silicon, substitutional Bi paired with an interstitial N atom, charge +1, spin 1/2, about Cs symmetry by DD-PBE0 on HSE06 geometries (remark: sensitive to the k-mesh) -> net spin on all the Bi atoms 0.06 electrons, net spin on all the N atoms 0.03 electrons, net spin on all the Si atoms 0.91 electrons